Calculated properties

formula & space group & system & theory & remark & surface energy [J/m2] & observed \\
\hline
Ni3CoFe2 & #65 & (0 1 0) face, 10.4 Å film & WC & doubtful: it includes the strain energy of another functional's geometry & 2.93 & - \\
Ca2LaTaO6 & C2/m & (010) surface, 8.8 Å film & hybrid DFT (HSE06) & doubtful: the cells may differ in a second way, such as a distortion that only some of them made, so their differences needn't come from the stated change & 1.33 & - \\
AuNiTaTi & #99 & (1 1 0) face, 6.7 Å film & DFT-PBEsol & - & 2.17 & - \\
Al5Ti2 & #12 & (1 0 0) face, 5.7 Å film & DFT-PBEsol & - & 1.99 & - \\
Ni2CoTiSi2 & #11 & (1 0 0) face, 11.4 Å film & mBEEF & doubtful: it includes the strain energy of another functional's geometry & 1.97 & - \\
Sc2Te3 (scandium(III) telluride) & #148 & (11-20) face, 10.6 Å film & MACE-MPA-0 (machine-learned potential) & - & 0.47 & - \\
Ga2Ti2Y & #139 & (1 0 0) face, 8.0 Å film & SCAN+rVV10 & doubtful: it includes the strain energy of another functional's geometry & 1.88 & - \\
W6Fe7 & R-3m & (10-11) surface, 12.0 Å film & DFT-PBEsol & - & 3.78 & - \\
Ta2W & P-3m1 & (0001) surface, 8.5 Å film & DFT (r2SCAN) & - & 3.02 & - \\
TiZrSi4 & #51 & (1 1 0) face, 7.6 Å film & hybrid DFT (HSE06) & doubtful: it includes the strain energy of another functional's geometry & 1.74 & - \\
AlIn4As5 & #82 & (1 0 0) face, 19.0 Å film & DFT-PBEsol & - & 0.81 & - \\
AgSr8 & #139 & (0 0 1) face, 4.4 Å film & DFT-PBEsol & - & 0.40 & - \\
PbS2 (lead(IV) sulfide) & #58 & (1 0 0) face, 10.8 Å film & WC & doubtful: it includes the strain energy of another functional's geometry & 0.38 & - \\
Nb & P63/mmc & (10-10) surface, 4.7 Å film & vdW-DF3-opt1 & doubtful: it includes the strain energy of another functional's geometry & 2.29 & Nb (Im-3m): mean surface energy = 2.1 J/m² (high temperature, printed temperature unit doubtful) \\
PdMoTiZr & #216 & (1 1 0) face, 4.5 Å film & mBEEF & doubtful: it includes the strain energy of another functional's geometry & 1.83 & - \\
PdSnSe2 & R-3m & (11-20) surface, 3.9 Å film & PET-OMat-S (machine-learned potential) & - & 0.20 & - \\
Cu4Pt3 & #160 & (11-20) face, 4.0 Å film & MEAM (force field) & - & 1.72 & - \\
Zn6AuPt2 & #12 & (0 1 0) face, 5.7 Å film & hybrid DFT (HSE06) & doubtful: it includes the strain energy of another functional's geometry & 1.27 & - \\
PtCaSi & #62 & (0 1 0) face, 4.3 Å film & DFT (r2SCAN) & - & 0.92 & - \\
Cu3Ni2Pt & #187 & (11-20) face, 5.2 Å film & HISS & doubtful: it includes the strain energy of another functional's geometry & 0.90 & - \\
Au2Pt7 & #162 & (0001) face, 20.6 Å film & DFT (r2SCAN) & - & 1.56 & - \\
AuZr & #129 & (1 0 0) face, 12.3 Å film & DFT-PBEsol & - & 2.00 & - \\
AlFe2 & #141 & (1 1 0) face, 5.0 Å film & DFT (r2SCAN) & - & 2.22 & - \\
Na2CN2 & C2/m & (010) surface, 4.9 Å film & N12 & doubtful: it includes the strain energy of another functional's geometry & 0.26 & - \\
Ir3Rh3Pt & R-3 & (0001) surface, 8.8 Å film & MACE-MPA-0 (machine-learned potential) & - & 2.15 & - \\
In3PtIr2Mg3 & #189 & (10-10) face, 19.7 Å film & PET-OMat-S (machine-learned potential) & - & 1.00 & - \\
Ga3MnCa3Ge2 & #189 & (10-10) face, 12.0 Å film & DFT-PBEsol & - & 1.04 & - \\
Zn4AgBa5 & #123 & (1 1 0) face, 5.7 Å film & DFT (LDA) & doubtful: it includes the strain energy of another functional's geometry & 0.71 & - \\
PbClI & #129 & (1 0 0) face, 9.5 Å film & DFT-PBEsol & - & 0.10 & - \\
La2OSe2 & #36 & (1 0 0) face, 4.2 Å film & DFT-PBEsol & - & 0.64 & - \\
Cu2SiS3 & #44 & (1 0 0) face, 10.9 Å film & MS0 & doubtful: it includes the strain energy of another functional's geometry & 0.22 & - \\
TlAsTe2 & R3m & (11-20) surface, 6.2 Å film & DFT (r2SCAN) & - & 0.22 & - \\